First-principles data

* an O vacancy near the interface of monoclinic HfO2(001) on amorphous SiO2, 5.9 Å into the monoclinic HfO2 from interface 2, total charge +1, reaction: H in the O vacancy → the vacancy + H on a nearby anion: HISS + transition-state theory with a kT/h prefactor (remark: one path at one site in one model; not checked against measurements) log10 of the zero-point-energy-corrected forward reaction frequency in Hz (s⁻¹) at 125 °C -30.9, log10 of the zero-point-energy-corrected forward reaction frequency in Hz (s⁻¹) at 400 °C -12.8
* regular silicon-silicon bond near the interface of SiO₂ on Si₀.₇₅Ge₀.₂₅(001) biaxially strained to match silicon, 1.5 Å into the Si0.75Ge0.25 from interface 1, total charge 0, reaction: Si-Si + H2 → Si-H + H-Si: HSE06 + transition-state theory with a kT/h prefactor (remark: one path at one site in one model; not checked against measurements) log10 of the zero-point-energy-corrected forward reaction frequency in Hz (s⁻¹) at 125 °C 0.0, log10 of the zero-point-energy-corrected forward reaction frequency in Hz (s⁻¹) at 400 °C 5.5, decadic logarithm of the ZPVE-corrected rate constant of the reverse reaction in s⁻¹ at 125 °C -3.1, decadic logarithm of the ZPVE-corrected rate constant of the reverse reaction in s⁻¹ at 400 °C 3.7